First-principles data

CaIrCoSi2 (#119); HSE06; ΔE_f -0.7 eV/atom
Mn8FeCoGa2 (#2); PET-OMat-S (machine-learned potential); S-wave velocity of the polycrystalline material 2.748 km s⁻¹; Θ_D (elastic) 396.8 K
ZnAl2HfN4 (I-42m); BEEF-vdW; atomic volume 12 Å3/atom
SnBiTe3 (#148); rVV10; lowest optical phonon frequency at Γ (imaginary shown as negative) 26.43 cm⁻¹
CdInPSe (#160); PBEsol; Θ_D (elastic) 235.0 K
NbRhCoNi3 (#160); r²SCAN (remark: not the ground state); atomic volume 12 Å3/atom
La6BiS12 (#148); PBEsol; atomic volume 27 Å3/atom
ZrNbV4 (#216), uniaxially strained by +1% along [111]; PET-OMAD-S (machine-learned potential); atomic volume 15 Å3/atom
Sr3GaO (#221); WC; N(E) within ~0.2 eV of E_F 1.001 states/eV per atom
LiIrAs2O6 (#146); PBEsol (remark: doubtful: two programs disagree under PBEsol); atomic volume 12 Å3/atom
Hf2V3Pt (#166); r²SCAN; unit-cell edge length a 5.080 angstrom; unit-cell edge length c 13.09 angstrom; D_calc 12.00 g cm⁻³; mean nearest-neighbour distance 2.703 angstrom
TaRu5Si4 (#123), (110) biaxial strain, ε = -1.5%; r²SCAN; atomic volume 13 Å3/atom